Simulation summary

GGA-PBE run on NiTi3Si4 [Pmc2_1], Ta_Ti defect (site 3 of 3), 16.7% Ta-doped finished: a-axis lattice constant = 3.663 Å, b-axis lattice constant = 9.622 Å, unit cell dimension c = 6.543 Å, mean distance between the dopant and its 7 nearest neighbours = 2.669 Å, volumetric strain based on volume per atom = 0.306 %
rVV10 run on GeBi4Te7 [P-3m1] finished: a-axis lattice constant = 4.459 Å, unit cell dimension c = 24.24 Å; vs measured: a = 4.352 Å (hexagonal)
r²SCAN run on Al2ScLaO6 [Imm2], Ge_Al defect, substituted fraction x = 1/8 finished: a-axis lattice constant = 5.315 Å, b-axis lattice constant = 7.401 Å, unit cell dimension c = 5.253 Å, mean distance between the dopant and its 6 nearest neighbours = 1.895 Å, volumetric strain based on volume per atom = 0.638 %
GGA-PBEsol run on Bi5AlGa4 [Imm2] finished: a-axis lattice constant = 4.489 Å, b-axis lattice constant = 22.40 Å, unit cell dimension c = 6.327 Å, density ρ = 7.053 g/cc, nearest-neighbor distance averaged over all atoms = 2.741 Å, shortest interatomic distance = 2.740 Å
GGA-PBE run on BiYbSb [Amm2] finished: a-axis lattice constant = 4.547 Å, b-axis lattice constant = 4.562 Å, unit cell dimension c = 16.68 Å, density ρ = 9.669 g/cc, nearest-neighbor distance averaged over all atoms = 3.219 Å, shortest interatomic distance = 3.163 Å
r²SCAN run on Co3NiSi8 [Pm-3m], Zn substituting for Si, 1 in 16 finished: a-axis lattice constant = 5.341 Å, mean distance between the dopant and its 4 nearest neighbours = 2.380 Å, volumetric strain based on volume per atom = 1.057 %
GGA-PBEsol run on GeSi5 [I-4m2] finished: a-axis lattice constant = 3.872 Å, unit cell dimension c = 16.37 Å, density ρ = 2.883 g/cc, nearest-neighbor distance averaged over all atoms = 2.362 Å, shortest distance between non-H atoms = 2.356 Å
PBE+D3(BJ) run on WTe2 (tungsten telluride) [Pmn2_1], Sb_Te defect (site 4 of 4), 12.5% Sb-doped finished: a-axis lattice constant = 3.482 Å, b-axis lattice constant = 6.350 Å, unit cell dimension c = 13.21 Å, mean distance between the dopant and its 3 nearest neighbours = 2.830 Å, volumetric strain based on volume per atom = -1.749 %
GGA-PBEsol run on ZnHg2Te3 [C2], (100) biaxial strain ε_∥ = -2%, ordered-cell indexing finished: a-axis lattice constant = 7.563 Å, b-axis lattice constant = 4.480 Å, unit cell dimension c = 9.839 Å
GGA-PBE run on WHfLi2O6 [R3], Nb_Hf defect, substituted fraction x = 1/4 finished: a-axis lattice constant = 5.204 Å, unit cell dimension c = 13.91 Å, mean distance between the dopant and its 6 nearest neighbours = 2.017 Å, volumetric strain based on volume per atom = -0.338 %
GGA-PBE run on Mg6As2BiSb [Fmm2], Si_As defect, substituted fraction x = 1/10 finished: a-axis lattice constant = 8.734 Å, b-axis lattice constant = 9.399 Å, unit cell dimension c = 13.32 Å, mean distance between the dopant and its 6 nearest neighbours = 2.651 Å, volumetric strain based on volume per atom = -0.205 %
DFT-LDA run on AlGa2InO6 [R3], Ti_In defect, substituted fraction x = 1/4 finished: a-axis lattice constant = 5.017 Å, unit cell dimension c = 13.48 Å, mean distance between the dopant and its 6 nearest neighbours = 2.045 Å, volumetric strain based on volume per atom = -0.819 %